Task: estimate the r²SCAN result for monoclinic MgPtAu₄ (C2/c, #15).
Answer: unscreened Drude plasma frequency ħω_p 6.23 eV, lowest unscreened intraband plasma energy over electric-field directions 5.88 eV, localised surface plasmon Q factor (−ε1/ε2) for 633 nm light 0.59, solar absorptance αs (opaque) 32 %, visible light transmittance of a 10 nm film 34 % and spectral extent of optical hyperbolicity 0.00 eV

Task: estimate the r2SCAN+rVV10 result for triclinic C₁₁H₉F₂N₅OS (P1̄, #2).
Answer: E_hull 320 meV per atom, cohesive energy per atom 4.92 eV per atom and density ρ 1.67 g/cm3

Q: What does r2SCAN+rVV10 give for orthorhombic Lu(HSeO₃)(SeO₃)·2H₂O (P2₁2₁2₁, #19)?
A: The conduction-band effective mass is 6.40 m₀.

Task: estimate the r²SCAN result for hexagonal scandium phosphide (ScP) (P6₃/mmc, #194).
Answer: reflectance at a wavelength of 450 nm 40 %, reflectance at a wavelength of 550 nm 40 %, reflectance at a wavelength of 633 nm 42 % and reflectance at a wavelength of 650 nm 42 %